DFT results

We ran PBEsol at r²SCAN's lattice on N on Si's site in diamond cubic Si (space group Fd-3m) (charge 0, C3v symmetry, local vibrational mode: the only one, 2-fold degenerate) and found that its harmonic vibrational frequency (64-site supercell, single k-point) is 634 cm^-1.